First-principles data

Mn8PoO16 in P-1 / r2SCAN+U / 3d-projected local density of states at the Fermi level per eV per manganese atom 0.21 / 6p-projected local density of states at the Fermi level per eV per polonium atom 0.56 / 2p-projected local density of states at the Fermi level per eV per oxygen atom 0.076
tetragonal ScMnFeC$_2$ in I$\bar{4}$m2, #119 / r²SCAN / 3d-projected local density of states at the Fermi level per eV per scandium atom 0.41 / 3d-projected local density of states at the Fermi level per eV per manganese atom 0.46 / 3d-projected local density of states at the Fermi level per eV per iron atom 0.50 / 2p-projected local density of states at the Fermi level per eV per carbon atom 0.10
BaIrO3 in P63mc / r²SCAN / 5d-projected local density of states at the Fermi level per eV per barium atom 0.054 / 5d-projected local density of states at the Fermi level per eV per iridium atom 1.22 / 2p-projected local density of states at the Fermi level per eV per oxygen atom 0.37
hexagonal Ti$_6$BAs$_2$ in P$\bar{6}$2m, #189 / r²SCAN / 3d-projected local density of states at the Fermi level per eV per titanium atom 0.49 / 2p-projected local density of states at the Fermi level per eV per boron atom 0.038 / 4s-projected local density of states at the Fermi level per eV per arsenic atom 0.001 / 4p-projected local density of states at the Fermi level per eV per arsenic atom 0.051
orthorhombic La$_4$SnBiO in Cmcm, #63 / r2SCAN+rVV10 / 2p-projected local density of states at the Fermi level per eV per oxygen atom 0.064
Cu2HfIn in P63/mmc / r²SCAN / 3d-projected local density of states at the Fermi level per eV per copper atom 0.078 / 5d-projected local density of states at the Fermi level per eV per hafnium atom 0.69 / 5s-projected local density of states at the Fermi level per eV per indium atom 0.013 / 5p-projected local density of states at the Fermi level per eV per indium atom 0.28
orthorhombic V$_2$RuIr$_5$ in Amm2, #38 / r²SCAN / 3d-projected local density of states at the Fermi level per eV per vanadium atom 0.37 / 4d-projected local density of states at the Fermi level per eV per ruthenium atom 0.65 / 5d-projected local density of states at the Fermi level per eV per iridium atom 0.39
tetragonal SrCo$_4$Ge$_6$ in I$\bar{4}$2m, #121 / r²SCAN / 4d-projected local density of states at the Fermi level per eV per strontium atom 0.14 / 3d-projected local density of states at the Fermi level per eV per cobalt atom 0.68 / 4s-projected local density of states at the Fermi level per eV per germanium atom 0.017 / 4p-projected local density of states at the Fermi level per eV per germanium atom 0.18
monoclinic Ba$_{12}$Pt$_2$Ag$_5$ in C2/m, #12 / r²SCAN / 5d-projected local density of states at the Fermi level per eV per barium atom 0.74 / 5d-projected local density of states at the Fermi level per eV per platinum atom 0.054 / 4d-projected local density of states at the Fermi level per eV per silver atom 0.014
Ca2Pt6B in Fm-3m / r²SCAN / 3d-projected local density of states at the Fermi level per eV per calcium atom 0.10 / 5d-projected local density of states at the Fermi level per eV per platinum atom 0.53 / 2p-projected local density of states at the Fermi level per eV per boron atom 0.12
rhombohedral Ba$_2$CuAu$_6$Ga in R$\bar{3}$m, #166 / r²SCAN / 5d-projected local density of states at the Fermi level per eV per barium atom 0.52 / 3d-projected local density of states at the Fermi level per eV per copper atom 0.12 / 5d-projected local density of states at the Fermi level per eV per gold atom 0.063 / 4s-projected local density of states at the Fermi level per eV per gallium atom 0.12 / 4p-projected local density of states at the Fermi level per eV per gallium atom 0.34
La2Ru2Si2B in C2/m / r²SCAN / 5d-projected local density of states at the Fermi level per eV per lanthanum atom 0.67 / 4f-projected local density of states at the Fermi level per eV per lanthanum atom 0.052 / 4d-projected local density of states at the Fermi level per eV per ruthenium atom 0.41 / 3p-projected local density of states at the Fermi level per eV per silicon atom 0.16 / 2p-projected local density of states at the Fermi level per eV per boron atom 0.18
PtSi in P4/nmm / r²SCAN / 5d-projected local density of states at the Fermi level per eV per platinum atom 0.064 / 3p-projected local density of states at the Fermi level per eV per silicon atom 0.10
orthorhombic Au$_8$Zn$_3$Al$_2$ in Cmmm, #65 / r²SCAN / 5d-projected local density of states at the Fermi level per eV per gold atom 0.084 / 3d-projected local density of states at the Fermi level per eV per zinc atom 0.007 / 3p-projected local density of states at the Fermi level per eV per aluminum atom 0.49
hexagonal Mg$_3$Au$_3$Al$_2$ in P6$_3$/mcm, #193 / r²SCAN / 5d-projected local density of states at the Fermi level per eV per gold atom 0.059 / 3p-projected local density of states at the Fermi level per eV per aluminum atom 0.37
MgNi2 in P63/mmc / r²SCAN / 3d-projected local density of states at the Fermi level per eV per nickel atom 1.34